DFT results

At the r2SCAN level, BaFePdAs2 in I4/mmm shows a V/N of 22 Å³ per atom.
According to r2SCAN+rVV10, Na$_3$B$_3$OBr in I4/mmm, tetragonal has a calculated density of 2.72 g cm⁻³, a decomposition energy ΔE$_d$ (compound minus competing phases) of 164 meV atom⁻¹ and an E$_{coh}$ of 4.29 eV per atom.